{"formula": "amorphous InGaZnO_x (In/Ga/Zn molar ratio 2/3/1)", "case": "Zn atom (bonded to 3 O; to 4 O without the defect; 1.77 Å from the defect) at an O vacancy (charge 0; the missing O was bonded to 2 Ga and 1 Zn; nearest metals Ga at 1.5 Å, Zn at 1.8 Å, In at 2.5 Å, Ga at 3.0 Å and Zn at 3.2 Å)", "xc": "r²SCAN", "remark": "such values missed their lab check; a learned potential made the glass; the sign means little, as η is near 1", "C_Q(⁶⁷Zn) [MHz]": -15.5, "η_Q": 0.92}
{"formula": "Ti (titanium)", "sg": "P63/mmc, hexagonal", "xc": "r²SCAN", "bulk electronic density of states at E_F [states/(eV atom)]": 0.801}
{"formula": "uncovered (0001) face of ruthenium", "case": "band of the Ru-O stretch of O bonded to Mo and Ru (mixed with the Mo-Cl stretch of Cl bonded to Mo; the higher in wavenumber of 2 such; one mode per cell) at the reacting site after the step MoO2Cl2 → MoO2Cl* + Cl*, cell area 1.0 nm²", "xc": "GGA-PBEsol", "remark": "such values missed their lab check in r2SCAN+rVV10; the product may have lower forms", "harmonic frequency ω [cm^-1]": 439}
{"formula": "O-deficient, Nd-doped monoclinic ZrO2 (P21/c), 6.25% of cation sites holding Nd and 1.56% of O sites empty for charge neutrality", "case": "Zr30Nd2O63 SQS supercell, one configuration, matched to the polar phase's (111) plane at +2% biaxial strain, own lowest-energy orientation", "xc": "DFT-LDA", "remark": "not checked against measurements", "short lattice constant of the pseudocubic cell [angstrom]": 4.957, "b_pc (a_pc ≤ b_pc ≤ c_pc) [angstrom]": 5.098, "max(a_pc, b_pc, c_pc) [angstrom]": 5.316}